{"compound": "trirutile cobalt(II) tantalate", "method": "BLYP", "ε_inf": 6.55}